Q: What does ωB97X-D3(BJ) give for the reaction of MoO2Br2 with SiH4 to form MoO2(SiH3)Br and HBr in the gas phase?
A: The ΔS‡(298 K, 1 bar) relative to separated reactants on the singlet surface is -129.8 J/(mol K) and the ZPVE term in the enthalpy barrier for the singlet channel with respect to infinitely separated reactants is -3.5 kJ mol⁻¹.

Task: estimate the r2SCAN meta-GGA result for Mg on Ga's site next to a vacancy of O in β-Ga2O3 [C2/m] (charge -1, on the O site with 3 Ga at 1.84 to 1.94 Å and the Ga site with 6 O at 1.94 to 2.07 Å) (remark: such values missed their lab check).
Answer: O 1s core-electron binding energy shift ΔCEBE referenced to defect-free bulk (initial-state model, mean of 2 atoms at a distance of 2.2 Å from the defect centre) -0.87 eV, O 1s core-electron binding energy shift ΔCEBE referenced to defect-free bulk (initial-state model, mean of 2 atoms at a distance of 2.3 Å from the defect centre) -0.65 eV, defect-induced change in the 1s binding energy of one oxygen atom 2.9 Å from the center of the defect (initial-state model, relative to the perfect crystal) -0.18 eV, defect-induced change in the 1s binding energy of one oxygen atom 3.0 Å from the center of the defect (initial-state model, relative to the perfect crystal) -0.75 eV, O 1s BE(defective) − BE(pristine), initial state only, 2-atom mean for the lower-valued of 2 kinds of site at 3.1 Å from the defect centre -0.42 eV and initial-state ΔEB(O 1s) w.r.t. perfect crystal (one atom at r = 3.1 Å from defect center, higher-valued of 2 site types at this r) -0.31 eV

Q: What does DFT-LDA give for Sc-doped tetragonal (P42/nmc) Hf0.5Zr0.5O2 with Sc on 6.25% of cation sites and compensating vacancies on 1.56% of O sites (polar-phase (111) in-plane lattice, ε∥ = -2%, this phase in its lowest-energy epitaxial orientation, single quasirandom Hf15Zr15Sc2O63 supercell) (remark: not checked against measurements; the tetragonal cell is distorted, and is tetragonal only on average)?
A: The pseudocubic lattice parameter, shortest axis is 4.996 Å, the second-longest pseudocubic lattice parameter is 5.002 Å and the largest pseudocubic lattice parameter is 5.095 Å.

Task: estimate the LC-ωPBE-D3(BJ)/SMD//B3LYP-D4 with no outer waters result for the aqueous conversion of [MoO3Cl]⁻ (tetrahedral, singlet) to [MoO2Cl(OH)2]⁻ (trigonal bipyramidal, singlet) (any H2O consumed or released counted as liquid water) (remark: not checked against measurements).
Answer: change in standard Gibbs free energy at 25 °C 19.0 kJ mol⁻¹